| Crystal | Space group | System | Method | Remark | E_f [eV] |
|---|---|---|---|---|---|
| WNb3Se8 | - | W_Nb^0 center (site 3 of 3) in a sheet, 36-atom cell, from the pure elements | TM | doubtful: it includes the strain energy of another functional's geometry | 1.13 |
| GaPtRh2Sc4 | R-3m, #166 | V_Sc^0 center (14-fold site), 32-atom cell, from the pure elements | SG4 | doubtful: it includes the strain energy of another functional's geometry | 2.00 |
| LaAu10Ag2 | P-1 | neutral H interstitial, 26-atom cell, from the pure elements | r2SCAN+SOC | doubtful: it includes the strain energy of another functional's geometry | 0.67 |
| AuCo2Sc5 | Fmmm, #69 | Au_Sc^0 center (site 3 of 3), 32-atom cell, from the pure elements | DFT-LDA | doubtful: it includes the strain energy of another functional's geometry | 0.07 |
| TaTiCrC3 | Cm, #8 | V_Ta^0 center (site 1 of 2), 24-atom cell, from the pure elements | HSE06 hybrid DFT | doubtful: it includes the strain energy of another functional's geometry | 8.09 |
| MgZn2-type Na2K | - | Na_K^0 center, 36-atom cell, K-rich | DFT (PBEsol) | - | 0.18 |
| Fe8Sc3Mg | R3m, #160 | V_Sc^0 center (next to 12 Fe and 4 Sc), 36-atom cell, from the pure elements | r2SCAN meta-GGA | - | 3.78 |
| Sc4Pt2PdAg | R-3m | neutral Sc vacancy (8-fold site), 32-atom cell, from the pure elements | r2SCAN+D3(BJ)-ATM | - | 2.11 |